Calculations on a Na-on-Sb substitution in famatinite-type Cu3SbSe4 (1 in 4) with HSE12s yield a density of electronic states g(E) within roughly 0.4 eV on either side of the Fermi level of 0.343 states/eV per atom.

Calculations on the (101) surface of HfTi2Al4 in I4/mmm (4.1 Å film) with r2SCAN (remark: doubtful) yield a min. internuclear distance of 2.580 Å.

Calculations on V2CGe in No. 160 with HSE12s yield a density of electronic states g(E) within roughly 0.2 eV on either side of the Fermi level of 0.410 states/eV per atom and an average Fermi velocity of 2.817 10⁵ m/s.

With GAM, we obtain for a Te-on-Si substitution (site 1 of 2) in silicon(IV) oxide in No. 19 (1 in 8) a substitution energy E_sub of 6.58 eV.

Calculations on the (010) surface of Cs2PdS2 in Immm (14.7 Å film) with LDA yield a surface formation energy of 0.60 J m⁻².

With HISS, we obtain for a (010)-oriented surface of TmSeO3Cl in No. 62 (6.9 Å film) an ionisation energy of 8.76 eV.

In experiments on undoped As2Te3 (monoclinic, C2/m), the band gap is 1.0 eV (0 K). Calculations on a vanadium-on-Te substitution (site 1 of 3) in monoclinic diarsenic tritelluride (5.56% V) with r2SCANh (remark: doubtful: the k-mesh, or the interpolation on it, may be too coarse) yield a calculated largest spacing between adjacent energy levels near the Fermi level of 0.394 eV and a calculated E_LUMO − E_HOMO of 0.394 eV.

Calculations on Al substituting for Ga (site 2 of 2) in Rb2LiGaF6 in R-3m (1 in 4) with HSE06 yield a calculated largest spacing between adjacent energy levels near the Fermi level of 8.708 eV and a calculated E_LUMO − E_HOMO of 8.708 eV.

With HSE06, we obtain for the (001) surface of In2GaAlSe6 in C2/c (7.9 Å film) a surface formation energy of 0.35 J m⁻².

Calculations on a (010)-oriented surface of La4Bi2AsN2 in No. 12 (8.3 Å film) with HSE06 yield a calculated energy gap of 0.39 eV.

Calculations on a (010)-oriented surface of SrMg5In2 in No. 71 (13.0 Å film) with PET-OMat-S (machine-learned potential) yield a surface formation energy of 0.53 J m⁻².

With HSE06, we obtain for a Bi-on-As substitution (next to 4 Ga) in Ga4BAs5 in No. 82 (1 in 15) (remark: doubtful: it includes the strain energy of another functional's geometry) a substitution energy E_sub of 1.56 eV.

With r2SCAN, we obtain for VPd2Cu in No. 65 a cell volume per atom of 13.6 Å^3/atom.

Calculations on the neutral Ir vacancy in Ti2Ir2Sn in No. 127 (30-atom cell) with PBEsol yield a density of electronic states g(E) within roughly 0.4 eV on either side of the Fermi level of 0.565 states/eV per atom.

With r2SCAN, we obtain for a (001)-oriented surface of Pt2Cu13 in No. 2 (10.9 Å film) a workfunction of 4.67 eV.

Calculations on a Ga-on-In substitution (site 2 of 5) in In5AlPSb5 in No. 1 (1 in 20) with r2SCAN yield an a-axis length of 4.497 Å, a cell length b of 9.001 Å, a cell length c of 10.06 Å, a mean distance between the dopant and its 4 nearest neighbours of 2.602 Å and a ΔV/V (per-atom volumes) of -0.820 %.